First-principles data

HSE06 run on CrTaMoO6 (No. 15) finished: max. abs. magnetic moment per Cr atom (within atomic spheres) = 2.46 μB, max. abs. magnetic moment per Mo atom (within atomic spheres) = 1.16 μB